DFT results

| Compound | Space group | Theory | Result | lab value |
|---|---|---|---|---|
| monoclinic Na3BiO4 | P2/c, monoclinic | G0W0 from r2SCAN (with r2SCAN's spin-orbit coupling added) | theoretical direct QP gap (G₀W₀+SOC) 3.38 eV; theoretical minimum direct gap minus fundamental gap from G0W0 with spin-orbit coupling 0.09 eV | - |
| α-UO3 | P-3m1 | r2SCAN+rVV10 | net magnetic moment μ 0.00 μB per atom | - |
| tetragonal MgGaAlSe4 | I-4, tetragonal | r2SCAN+rVV10 | density ρ 4.13 g cm⁻³; decomposition energy ΔE_d (compound minus competing phases) 1 meV per atom; cohesive energy per atom 3.81 eV/atom | - |
| ThAs2 | P4/nmm | LDA | net magnetic moment μ 0.00 μB per atom | - |
| tetragonal RbRh2P2 | I4/mmm, tetragonal | PBEsol | lowest principal resistivity ρ_min at room temperature (phonon scattering only) 13.76 micro-ohm cm; electrical resistivity anisotropy ratio (max/min) 10.45; phonon-limited electrical resistivity at 77 K from the Ziman formula 2.44 micro-ohm cm; phonon-limited temperature coefficient of resistivity α (300 K) 0.39 % per K; τ_Drude(300 K) 20.9 fs; ħω_p (PBEsol) 3.45 eV | - |
| calcium oxide | - | DD-r2SCANH | theoretical band gap E_g 6.73 eV | band gap = 7.09 eV (rock-salt) |
| RbInSi2S6 | P32 | r2SCAN+rVV10 | formation energy from the elements -0.97 eV/atom | - |
| tetragonal CaLa2Te4 | I-42d, tetragonal | r2SCAN+rVV10 | V/N 32.0 Å³/atom | - |
| orthorhombic HfNbSb | Pnma, orthorhombic | r²SCAN | V/N 20.6 Å³/atom | - |
| tetragonal LaTcPO | P4/nmm, tetragonal | PBEsol | density ρ 6.83 g cm⁻³; electronic density of states at the Fermi level N(E_F) 0.61 per eV per atom | - |
| tetragonal Lu2Hf2TaAg3 | P4/mmm, tetragonal | linear response in PBEsol | electron-phonon coupling constant λ 0.67 | - |
| Cu5Al4Si | C2/m | r²SCAN | V/N 14.1 Å³/atom | - |